Computed values

Within r²SCAN, orthorhombic Y₅Ag₂Ga₂ (space group Cmce) is found to have a real part of the dielectric function at 633 nm of -4.4 and an ε2 at 633 nm of 13.

Within r²SCAN, orthorhombic La₅Ag₂Ga₂ (space group Cmce) is found to have a ⟨V_Bader⟩(La) of 26.9 Å³, a ⟨V_Bader⟩(Ag) of 35.5 Å³ and a ⟨V_Bader⟩(Ga) of 30.9 Å³.